First-principles data

formula; space group; theory; formation energy [eV per atom]
Zr4AlN2; Cmcm, #63; r²SCAN; -1.29
Sc5Sb4S; I4/mmm; r²SCAN+rVV10; -1.28
AgZnInSe3; C2221; r²SCAN+rVV10; -0.59
half-Heusler LaPdBi; -; HSE; -1.22
NaCl-type DySb; -; r²SCAN; -1.39
Ca2CoTaO6; P2_1/m, #11; GGA-PBEsol; -2.58
GaNb3O9; Pmc2_1, #26; r²SCAN; -2.65
Lu2TiO5; Cmcm, #63; HSE06+D3; -3.51
Bi8Te3; R-3m, #166; HSE; -0.11
Sc3Zr3N4; C2/m; r²SCAN; -1.64
Cd2MnTe3; Imm2, #44; r²SCAN; -0.57
ordered Mg0.8Zn0.2Se; Cmc2_1, #36; r²SCAN; -1.34